DFT results

Formula, Space group, Functional, Volume per atom [A^3/atom]
nickel gallium germanide Ni4Ga3Ge, "R3, no. 146", r2SCAN, 12.3
LaPdGa6, P4/mmm, r2SCAN+rVV10, 18.7